Computed values

With r²SCAN+rVV10, we obtain for a single Cu adatom on monolayer h-BN a d_min(adatom–B) at the saddle point of the lowest-energy hopping path of 2.27 Å, a vertical distance above the clean surface's outermost atom at the saddle of the minimum-barrier hop of 2.20 Å, a QTAIM (Bader) charge at the saddle point of the lowest-barrier hop of 0.03 e and an adatom local spin magnetic moment, magnitude, by Hirshfeld analysis at the saddle of the minimum-barrier hop of 0.79 μ_B.